First-principles data

r²SCAN+D4 predicts that SeO (Ama2) has a volume per atom of 17.3 A^3/atom. GGA-PBEsol gives Ca2ZnNSb (P21/m) (-0.5% biaxial strain in the (100) plane) (remark: doubtful: the gap is so narrow that the bands may be crossed or inverted) a computed minimum direct energy gap of 0.647 eV. r²SCAN gives Ir2Mo3Nb4 (P-3m1) a density of 11.83 g/cc, a ⟨d_NN⟩ of 2.752 Å, a cell parameter a of 4.517 Å, a c-axis lattice parameter of 8.296 Å and an average of the 8 shortest interatomic distances from the Ir site of 2.769 Å. HSE gives Al2B6N5P3 (P3m1) (+2% strain applied along the [1-100] axis) a strong-absorption onset (α = 10 μm⁻¹) of 4.283 eV, an optical reflectance for 589 nm light of 19.60 %, an index of refraction n for 589 nm light of 2.589, a 589 nm extinction coefficient of 0.011, an index of refraction n for 193 nm light of 3.268 and a 193 nm extinction coefficient of 1.062. GGA-PBEsol gives CoNi6Cu5 (Immm) a volume per atom of 10.7 A^3/atom. r²SCAN predicts that SrCdYTaO6 (F-43m) (on the lattice of SrMgYTaO6) has a computed minimum direct energy gap of 2.461 eV. optB88-vdW predicts that orthorhombic CoMnSi (Pnma) (+3% equibiaxial strain in (001)) has a DOS within ~0.4 eV of E_F of 0.674 states/eV per atom, a spin polarisation near the Fermi level of -21.68 % and a maximum local spin moment of 2.959 μB. As measured, unstrained CoMnSi (TiNiSi type, Pnma) has an ordered moment of 3 μB (for Mn, approximate). HSE predicts that Li4ZrS4 (I-42m) has a computed electronic band gap of 3.95 eV. PET-OMat-S (machine-learned potential) predicts that BCsS2 (Immm) has a volume per atom of 27.4 A^3/atom. MACE-MPA-0 (machine-learned potential) gives Ba2Ir3O8 (C2/m) a lowest zone-centre optic mode frequency (negative when imaginary) of 77.35 cm^-1. LDA predicts that FeMgSc2 (P4/mmm) (remark: doubtful: differences from other cells or methods may come from unequal k-meshes, smearings or other settings) has a modulus of rigidity (Hill average) of 33.98 GPa, a Young's modulus (Voigt–Reuss–Hill average) of 88.55 GPa, an elastic stiffness constant C11 of 185.3 GPa, an elastic stiffness constant C12 of 26.74 GPa, an elastic stiffness constant C13 of 57.76 GPa and an elastic stiffness constant C33 of 72.24 GPa. MS-PBEl gives Cd3Hg2SSe4 (R3m) a volume per atom of 28.9 A^3/atom. GGA-PBEsol gives NaC9H7O7 (P-1) (-0.5% strain applied along the [001] axis) (remark: doubtful: two programs disagree under PBEsol) an electron effective mass of 6.66 m₀. PET-OMat-S (machine-learned potential) predicts that HfTiN2 (Pmmn) has a modulus of rigidity (Hill average) of 142.6 GPa, a Young's modulus (Voigt–Reuss–Hill average) of 359.6 GPa, a ν (Hill average) of 0.261, a polycrystalline longitudinal elastic wave velocity v_l of 6.701 km s⁻¹, a transverse wave speed c_T in a polycrystalline solid of 3.812 km s⁻¹ and a Debye temperature from elastic wave velocities of 571.4 K. GGA-PBEsol predicts that Pb2S2SeZn (Cmc21) has a hole effective mass (harmonic mean over directions) of 0.922 m₀. r²SCAN+D3(BJ) gives ordered NbWS2.5Se1.5 (P3m1) (at 3 GPa) a cell parameter a of 3.308 Å, a c-axis lattice parameter of 23.32 Å, a density of 7.143 g/cc, a ⟨d_NN⟩ of 2.462 Å and an average of the 6 shortest interatomic distances from the W site of 2.447 Å. r²SCAN gives MnRh2Ga4 (P4/mmm) an E_form of -0.52 eV/atom. mBJ gives ordered Si0.2Ge0.8 (R-3m) (at 3 GPa) an electron effective mass of 0.29 m₀. r²SCAN gives Hf4MnPd3 (P4/mmm) (constrained to the Ti4MnPd3 lattice) a DOS within ~0.2 eV of E_F of 0.686 states/eV per atom, a Young's modulus (Voigt–Reuss–Hill average) of 169.1 GPa, an elastic stiffness constant C11 of 348.1 GPa, an elastic stiffness constant C12 of 206.5 GPa, an elastic stiffness constant C13 of 288.5 GPa and an elastic stiffness constant C33 of 359.8 GPa. PET-OMat-S (machine-learned potential) gives Ir2Co8NiRh (C2) an E_form of 0.04 eV/atom. PET-OMat-S (machine-learned potential) gives Hf3Ti3GeSi2 (P-62m) an elastic stiffness constant C44 of 94.17 GPa, a ν (Hill average) of 0.277, a polycrystalline longitudinal elastic wave velocity v_l of 5.203 km s⁻¹, a transverse wave speed c_T in a polycrystalline solid of 2.891 km s⁻¹ and a Debye temperature from elastic wave velocities of 369.5 K. GGA-PBEsol predicts that AlCrPt2 (P4/mmm) (constrained to the CrPt2Ga lattice) has a transverse wave speed c_T in a polycrystalline solid of 2.673 km s⁻¹ and a Debye temperature from elastic wave velocities of 364.5 K. N12 gives MoSe6Zr3 (R-3) a computed electronic band gap of 0.00 eV. PET-MAD-S 1.6 (machine-learned potential) predicts that Ag2PbS4Sn (Imma) has a volume per atom of 21.5 A^3/atom. HSEsol predicts that Fe2MnPt (I-4m2) (constrained to the MoFe2Pt lattice) has a computed electronic band gap of 0.00 eV. LDA gives 15R-ZnS (R3m) (+4.5% biaxial strain in the (0001) plane, other dimensions held) a hole effective mass (harmonic mean over directions) of 0.375 m₀, a strain energy E_s of 43.37 meV per atom and an average in-plane stress (σ_xx + σ_yy)/2 (tensile > 0) of 7.341 GPa. Experimentally, unstrained ZnS (phase not stated) has a hole mass of 0.57 m_e (average weighted mass). rigid-ion Morse (force field) gives BaFe2O6Sn (P4/mmm) a volume per atom of 11.8 A^3/atom. GGA-PBEsol gives GaMgNi6 (P4/mmm) a bulk elastic modulus of 176 GPa. MACE-MPA-0 (machine-learned potential) gives LaNaO6Ti2 (P4/mmm) an elastic stiffness constant C44 of 86.46 GPa, a ν (Hill average) of 0.284, a polycrystalline longitudinal elastic wave velocity v_l of 8.029 km s⁻¹, a transverse wave speed c_T in a polycrystalline solid of 4.411 km s⁻¹ and a Debye temperature from elastic wave velocities of 640.1 K. r²SCAN+D3(BJ) gives ordered SnS1.25Te0.75 (P3m1) (+1% strain applied along the [1-100] axis) a volume per atom of 26.4 A^3/atom. r²SCAN predicts that Ir3Se2Te4 (C2/m) (+1.5% uniaxial strain along [100]) has a DOS within ~0.2 eV of E_F of 0.176 states/eV per atom, a strain energy E_s of 2.796 meV per atom and a σ (uniaxial, tension positive) of 2.661 GPa. LDA predicts that zinc-blende CoN has a volume per atom of 9.1 A^3/atom.